The (1 0 1) face of TaCo2Al5 (I4/mmm, tetragonal) (spin-unpolarized) was studied in r2SCAN, where its WF equals 4.56 eV.